{"compound": "clean Ru(0001) compared with amorphous SiO₂ with an OH density of 4.1 nm⁻²", "system": "initial uptake of tricarbonyl(trimethylenemethane)ruthenium after the inhibitor butylamine (100 Pa; a full layer wherever it stays), partial pressure of the precursor: 10 Pa", "method": "transition-state theory on rev-vdW-DF2//r²SCAN+rVV10 (no better than guessing on published processes)", "remark": "this method missed its lab check on sticking probabilities; first steps on ideal surfaces, not a film's selectivity; one patch of a glass that a learned potential made; the reference surface relaxed to a lower form; the slab has a lower form; this approach missed its lab check on selectivity; uptake on Ru(0001) is rough", "log10 of the uptake rate on Ru(0001) over that on SiO2 (150 °C)": 4.1}